Ge (Fd-3m) with In on 3.12% of the Ge sites (1.4×10²¹ cm⁻³), periodic array of neutral dopants, at the undoped r2SCAN lattice / DFT (r2SCAN) (remark: not checked against measurements) / calculated change in E_g due only to the lattice strain from the dopants: -0.050 eV
GaAs (F-43m) with Se on 3.7% of the As sites (8.1×10²⁰ cm⁻³), periodic array of neutral dopants, at the undoped r2SCAN lattice / DFT (r2SCAN) (remark: not checked against measurements; rough, as the carriers share unlike valleys) / calculated change in E_g due only to the lattice strain from the dopants: -0.070 eV